Simulation summary

HfMo4N4 (I4/m, tetragonal) by DFT-LDA => density of states within about 0.2 eV of the Fermi level 0.469 states/eV per atom
HfZr2NiSi4 (Pm), -0.75% biaxial strain in the (010) plane by DFT (PBEsol) => density of states within about 0.2 eV of the Fermi level 0.494 states/eV per atom, energy relative to the unstrained cell 1.081 meV/atom, mean in-plane stress, positive in tension -1.513 GPa